Calculated properties

According to r²SCAN, the Σ57 (871)[-111] symmetric tilt grain boundary in fcc Ir (remark: this method missed its lab check) has a grain boundary formation energy of 1.63 J m-2 and an excess volume per unit interface area of 0.30 Å.